| Crystal | Case | Functional | Remark | Core-level F 1s binding energy (from the vacuum level of the adsorbate-free surface, calibrated to one measured line) [eV] |
|---|---|---|---|---|
| hydroxylated monoclinic HfO2(001), with 7.6 bridging OH per nm² | F atom (bonded to C, and to Hf of the surface) of intact adsorbed hexafluoroacetylacetone (enol), coverage 0.95 per nm² | PBEsol ΔSCF on r²SCAN+rVV10 geometries | its lab check passed, but had no case like this; at best metastable, as a reacted form is lower | 693.48 |